DFT results

At the DFT-PBEsol level, YNi2Zn3 (P6/mmm) shows a (ρλ)_ab of 11.70 10⁻¹⁶ Ω m², a product of resistivity and electron mean free path along the c direction of 6.446 10⁻¹⁶ Ω m², a Poisson's ratio ν$_{H}$ in the Hill approximation of 0.299, a longitudinal sound velocity v$_{l}$ (polycrystalline) of 5.123 km/s, a polycrystalline shear wave velocity of 2.744 km/s and a Debye characteristic temperature from elastic data of 371.8 K.